First-principles data

Zr2GeSiO8 in P3, #143, [11-20] axis strained by +1.5%, remaining dimensions unchanged; DFT (PBEsol); electron effective mass: 0.80 electron masses
In3Ga2P5 in I-4m2, #119, under uniaxial strain of +2.4% in the [100] direction; DFT (PBE); electron effective mass: 0.05 electron masses
InGaO3 in Cm, #8, +1.5% (100) biaxial strain; DFT (PBE); electron effective mass: 0.16 electron masses
GaAl3O6 in R3, #146; DFT (PBE); electron effective mass: 0.37 electron masses